Task: estimate the GGA-PBEsol result for Ir4 P1 Sb3 Sc1 Ta2 Y1 (#6).
Answer: volume 20 Å³ per atom